DFT results

half-Heusler MgAuSn (F-43m)
functional: DFT-r2SCAN
calculated VBM–CBM gap: 0.00 eV